Simulation summary

## TaNi2B4 (Immm)
r2SCAN results
optical absorption per unit volume of a small spherical particle in water between 400 and 700 nm: 14 μm²/μm³
optical absorption per unit volume of a small spherical particle in water between 700 and 1350 nm: 4.6 μm²/μm³

## KEuGeS4 (P21)
r²SCAN+rVV10 results
optical absorption per unit volume of a small spherical particle in water between 400 and 700 nm: 1.3 μm²/μm³
optical absorption per unit volume of a small spherical particle in water between 700 and 1350 nm: 4.6 μm²/μm³

## VWRh6 (P4/mmm)
r2SCAN results
optical absorption per unit volume of a small spherical particle in water between 400 and 700 nm: 6.0 μm²/μm³
optical absorption per unit volume of a small spherical particle in water between 700 and 1350 nm: 2.1 μm²/μm³

## ScO (P63/mmc)
r2SCAN results
optical absorption per unit volume of a small spherical particle in water between 400 and 700 nm: 33 μm²/μm³
optical absorption per unit volume of a small spherical particle in water between 700 and 1350 nm: 6.3 μm²/μm³

## AgSn4Se8 (R-3m)
r²SCAN+rVV10 results
optical absorption per unit volume of a small spherical particle in water between 400 and 700 nm: 6.0 μm²/μm³
optical absorption per unit volume of a small spherical particle in water between 700 and 1350 nm: 4.7 μm²/μm³

## SrAg6Zn2 (P4/mmm)
r2SCAN results
optical absorption per unit volume of a small spherical particle in water between 400 and 700 nm: 29 μm²/μm³
optical absorption per unit volume of a small spherical particle in water between 700 and 1350 nm: 2.1 μm²/μm³

## Fe2CoGaN (P4/mmm)
r2SCAN results
optical absorption per unit volume of a small spherical particle in water between 400 and 700 nm: 13 μm²/μm³
optical absorption per unit volume of a small spherical particle in water between 700 and 1350 nm: 6.2 μm²/μm³

## La2Y2S3 (C2/m)
r²SCAN+rVV10 results
optical absorption per unit volume of a small spherical particle in water between 400 and 700 nm: 37 μm²/μm³
optical absorption per unit volume of a small spherical particle in water between 700 and 1350 nm: 7.3 μm²/μm³